Calculated properties

crystal  symmetry  functional  calculated direct band gap [eV]
Al3Ga5TeSe7  P3m1, trigonal  HISS+SOC  1.335